Simulation summary

Q: What does MACE-MPA-0 (machine-learned potential) give for the Bi_Ti defect in S4 Sn1 Ti1 (P2/m) (1/4 substitution) (remark: doubtful: it includes the strain energy of another functional's geometry)?
A: The ΔE_sub is 3.6 eV.

Task: estimate the DFT (LDA) result for the S_P defect (site 3 of 5) in Al2 Ga1 In2 P5 (Cm) (1/15 substitution) (remark: doubtful: it includes the strain energy of another functional's geometry).
Answer: ΔE_sub 0.1 eV

Task: estimate the DFT-PBEsol result for the Ga_Si defect (site 4 of 5) in ordered Ge₀.₅Si₂.₅N₄ (Pm) (1/10 substitution).
Answer: ΔE_sub 3.8 eV

Task: estimate the PET-OMAD-S (machine-learned potential) result for the As_Sb defect in Bi5 Sb3 (R3m) (1/12 substitution).
Answer: ΔE_sub 0.1 eV

Q: What does PBE+D3(BJ) give for the P_Se defect (next to 3 Pt) in Pt1 Se4 Sn1 (P-3m1) (1/16 substitution)?
A: The ΔE_sub is 0.5 eV.

Q: What does DFT-PBE give for the Si_As defect (next to 2 Al and 2 Ga) in Al1 As3 Ga2 (P2) (1/12 substitution)?
A: The ΔE_sub is 1.7 eV.

Task: estimate the SevenNet-0 (machine-learned potential) result for the Ag_Au defect in Au4 Ti1 (C2/m) (1/24 substitution).
Answer: ΔE_sub 0.1 eV

Task: estimate the MACE-MPA-0 (machine-learned potential) result for the Al_Si defect (site 2 of 2) in ordered Sn₀.₂Si₀.₃Ge₀.₅ (I-4m2) (1/9 substitution).
Answer: ΔE_sub -0.1 eV

Task: estimate the optB88-vdW result for the Cu_Pd defect in face-centered cubic Pd (1/27 substitution) (remark: doubtful: it includes the strain energy of another functional's geometry).
Answer: ΔE_sub -0.2 eV

Task: estimate the DFT-PBEsol result for the K_Cs defect in rock-salt CsCl (1/16 substitution).
Answer: ΔE_sub 0.2 eV

Q: What does MACE-MPA-0 (machine-learned potential) give for Ga substituting for Si (8-fold site) in ZrCuSi2 (P4/nmm) (1 in 16)?
A: The ΔE_sub is 0.4 eV.

Q: What does MACE-MPA-0+D3(BJ) (machine-learned potential) give for the Bi_Te defect in ordered WSe₁.₅Te₀.₅ (P3m1) (1/4 substitution)?
A: The ΔE_sub is 0.5 eV.

Task: estimate the DFT-r2SCAN result for Cd substituting for Al (site 1 of 2) in InGaAl2P4 (R3m) (1 in 8).
Answer: ΔE_sub 2.0 eV

Q: What does PET-OMat-S+D3(BJ) (machine-learned potential) give for Ag substituting for Cd in zinc-blende CdSe (F-43m) (1 in 16)?
A: The ΔE_sub is 1.5 eV.

Q: What does vdW-DF-C09 give for Sb substituting for Se in Cd3ZnSe4 (P-43m) (1 in 16) (remark: doubtful: it includes the strain energy of another functional's geometry)?
A: The ΔE_sub is 2.4 eV.

Q: What does SevenNet-l3i5 (machine-learned potential) give for P substituting for S (site 3 of 4) in NbW3S8 (P-6m2) (1 in 24) (remark: doubtful: it includes the strain energy of another functional's geometry)?
A: The ΔE_sub is 0.9 eV.

Task: estimate the DFT-PBE result for the B_Ga defect in ordered Ga₀.₅Al₀.₅N (Pmc2₁) (1/8 substitution).
Answer: ΔE_sub 0.3 eV

Task: estimate the DFT-r2SCAN result for Co substituting for Pd in PdCd3 (Pm-3m) (1 in 8) (remark: doubtful).
Answer: ΔE_sub 1.9 eV

Task: estimate the SCAN result for the As_C defect (site 1 of 2) in C1 Si3 (P3m1) (1/8 substitution) (remark: doubtful: it includes the strain energy of another functional's geometry).
Answer: ΔE_sub 0.1 eV

Task: estimate the PET-MAD-S 1.6 (machine-learned potential) result for Zr substituting for Ti in HfTiC2 (R-3m) (1 in 7).
Answer: ΔE_sub 0.2 eV

Q: What does r2SCAN+rVV10 give for the Bi_Te defect in Ge4 S2 Se1 Te1 (Pm) (1/4 substitution)?
A: The ΔE_sub is 1.1 eV.

Q: What does PBE+D3 give for the I_Se defect (site 2 of 2) in Al4 S1 Se2 Te1 (P3m1) (1/8 substitution) (remark: doubtful: it includes the strain energy of another functional's geometry)?
A: The ΔE_sub is 1.1 eV.

Q: What does revPBE+D3 give for the C_N defect (site 1 of 2) in β-Si₃N₄ (P6₃/m) (1/24 substitution) (remark: doubtful: it includes the strain energy of another functional's geometry)?
A: The ΔE_sub is 3.5 eV.

Q: What does PBE+D3 give for Te substituting for I in CsBa2PI2 (P-6m2) (1 in 8) (remark: doubtful: it includes the strain energy of another functional's geometry)?
A: The ΔE_sub is 1.6 eV.